{"formula": "amorphous InGaZnO4 (a-InGaZnO4)", "case": "In atom (with a share of the trapped electrons; neighbours O at 2.13, 2.19, 2.38 and 2.61 Å; nearest metal Zn at 2.94 Å; 2.87 Å from the defect) at interstitial H (charge -1; as a hydroxyl; nearest metals Ga at 2.4 Å, Ga at 2.6 Å, Zn at 2.9 Å, In at 2.9 Å and Zn at 3.0 Å)", "xc": "LAK ΔSCF on r2SCAN geometries", "remark": "not checked against measurements; a learned potential made the glass; it may ionize in a larger cell; metals trap two of the electrons, and in HSE06 such forms are almost never as stable as charge +1; includes a lasting rearrangement of the glass; without the cell's charged background, about 0.2 eV higher per unit of positive charge", "In 3d core-level binding energy shift relative to the In average in the defect-free film [eV]": -0.95}